We ran r2SCAN on Cu substituting for Si at the Σ5 (001) twist grain boundary in diamond-cubic Si (most stable site, charge 0, one solute atom per 1.48 nm²) and found that its shortest Cu-Si distance from the solute is 2.27 Å, its net Bader charge of the Cu solute is -0.36 e, its Hirshfeld magnetic moment on the Cu solute atom is 0.11 Bohr magnetons and its Voronoi cell volume of the Cu solute is 16.5 Å3.